[PBEsol] Sn4CuAgNi2 (P2/m): formation energy = -0.16 eV per atom
[SCAN] Cd4S2TeSe (P-4m2), (1+1) SL (remark: doubtful: it includes the strain energy of another functional's geometry): formation energy = -0.65 eV per atom
[rSCAN] ZnCd2S3 (P3m1) (remark: doubtful: it includes the strain energy of another functional's geometry): formation energy = -0.82 eV per atom
[PBEsol] ZrNbTi2Ge4 (P2/m), 2 + 2 superlattice: formation energy = -0.50 eV per atom
[PET-OMat-S (machine-learned potential)] FeCo2CSn (P4/mmm): formation energy = -0.01 eV per atom
[rSCAN] CdPbSeS (R3m) (remark: doubtful: it includes the strain energy of another functional's geometry): formation energy = -0.65 eV per atom
[PET-OMat-S (machine-learned potential)] Co6FeMn (Pmm2), (1+1) SL: formation energy = 0.04 eV per atom
[PET-MAD-S 1.6 (machine-learned potential)] Y2ScInN4 (R-3m), 2 + 2 superlattice: formation energy = -1.53 eV per atom
[SevenNet-0 (machine-learned potential)] TaNb5N6 (P-62m): formation energy = -1.02 eV per atom
[SevenNet-l3i5 (machine-learned potential)] MgZnO2 (P4/mmm): formation energy = -2.00 eV per atom
[PBE] NiNbHf2Si4 (Pm): formation energy = -0.54 eV per atom
[rev-vdW-DF2] Ti2ZrHfGe4 (Pmm2), (1+1) SL: formation energy = -0.49 eV per atom